DFT results

YBiO2Te (I4mm); r²SCAN; atomic volume 19.7 Å³/atom
BaIn2PoO6 (R3); HSE06; theoretical energy band gap 4.26 eV
SrAg4Sb2 (R-3m); HSE06 with spin-orbit coupling; HSE06+SOC band gap 0.00 eV; signed inversion gap at the HSE06 level (positive if normal, negative if inverted) 0.03 eV; topologically nontrivial band gap calculated with HSE06 0.00 eV
K2NbSbO6 (I4/mmm); HSE06; theoretical energy band gap 3.77 eV